Simulation summary

interstitial oxygen near the HfSiO4/Si(001) heterointerface, 0.5 Å deep on the Si side of interface 2, lower Si(001)/HfSiO4, 3 Si bonds at q = +2, 2 Si bonds at q = -2 by r²SCAN (remark: one site in one model; one charge is only metastable; its rebonding leaves an atom further out short of a bond; the same calculation in HSE06 missed its lab check) -> transition level above valence band of Si (0/-1) 3.35 eV, transition level above valence band of Si (0/-2) 2.06 eV
near-interface S_Si in the SiO2/Si(001) system, in the silicon, 4.0 Å away from interface 1 by HISS (remark: one site in one model; the same calculation in HSE06 missed its lab check) -> transition level above valence band of Si (+2/+1) 0.28 eV, transition level above valence band of Si (+1/0) 1.22 eV